Simulation summary

Within r2SCAN with independent particles and HSE06's gap, where absorption reaches 1 per μm, LiSbS2 (R-3) (remark: by direct transitions alone, 0.55 eV above the indirect gap) is found to have an E(α = 1 μm⁻¹) of 2.09 eV. Within r2SCAN with independent particles and HSE06's gap, where absorption reaches 1 per μm, Y2O2Se (P-3m1) (remark: by direct transitions alone, 0.89 eV above the indirect gap) is found to have an E(α = 1 μm⁻¹) of 4.03 eV. CuGaI4 (I-4) was studied in r2SCAN with independent particles and HSE06's gap, where absorption reaches 1 per μm (remark: by direct transitions alone, 0.08 eV above the indirect gap), where its E(α = 1 μm⁻¹) equals 3.05 eV. Within r2SCAN with independent particles and G0W0's gap, where absorption reaches 1 per μm, HfO2 (Pca21) (gap: G0W0, wavelength: 532, thickness: 500) (remark: by direct transitions alone, 0.35 eV above the indirect gap) is found to have an E(α = 1 μm⁻¹) of 6.87 eV. Within an independent-particle absorption spectrum (r2SCAN, shifted to HSE06's gap), garnet-type Cd3Ga2Ge3O12 (remark: 0.68 eV above the gap) is found to have an E(α = 1 μm⁻¹) of 4.42 eV. cubic Sc2O3 (Ia-3) was studied in r2SCAN with independent particles and HSE06's gap, where absorption reaches 1 per μm (remark: 0.55 eV above the gap), where its E(α = 1 μm⁻¹) equals 6.27 eV. Rb2Sb4S7 (P-1) was studied in r2SCAN with independent particles and HSE06's gap, where absorption reaches 1 per μm, where its E(α = 1 μm⁻¹) equals 2.78 eV. YMoO3 (Pnma) was studied in r2SCAN+U with independent particles and r2SCAN+U's gap, where absorption reaches 1 per μm, where its E(α = 1 μm⁻¹) equals 3.46 eV. SbAsTe3 (C2/m) was studied in an independent-particle absorption spectrum (r2SCAN+rVV10, shifted to G0W0's gap) (remark: by direct transitions alone, 0.23 eV above the indirect gap), where its E(α = 1 μm⁻¹) equals 1.00 eV. 4H-ZnS (gap: G0W0, wavelength: 589, thickness: 500) was studied in r2SCAN with independent particles and G0W0's gap, where absorption reaches 1 per μm, where its E(α = 1 μm⁻¹) equals 3.74 eV. Within r2SCAN with independent particles and HSE06's gap, where absorption reaches 1 per μm, Zn2NiTa2O8 (C2/c) (remark: by direct transitions alone, 0.45 eV above the indirect gap) is found to have an E(α = 1 μm⁻¹) of 5.21 eV. Within r2SCAN with independent particles and G0W0's gap, where absorption reaches 1 per μm, ThTa2O7 (C2/m) (gap: G0W0, wavelength: 589, thickness: 500) (remark: 0.66 eV above the gap) is found to have an E(α = 1 μm⁻¹) of 5.27 eV.